Simulation summary

| compound | symmetry | system | method | calculated gap between filled and empty levels [eV] | net spin moment of the cell [μB] | largest spin moment on one atom [μB] |
|---|---|---|---|---|---|---|
| PdSnS4 | C2/m | Br substituting for S (next to 1 Pd and 2 Sn), 1 in 36 | HSE06+D3(BJ) | 1.032 | 1 | 0.396 |